First-principles data

Q: What does PBE give for Fe4Co3Ni (P4/mmm)?
A: The E_f is -0.04 eV per atom.

Task: estimate the PBEsol result for FeCS3 (R-3c).
Answer: E_f -0.03 eV per atom